First-principles data

| compound | space group | case | theory | density of states within about 0.2 eV of the Fermi energy [states/eV per atom] | mean magnitude of the group velocity on the Fermi surface [10⁵ m/s] |
|---|---|---|---|---|---|
| Cu3Hf | Pm-3m, cubic | constrained to the VCu3 lattice | r2SCAN meta-GGA | 0.944 | 3.428 |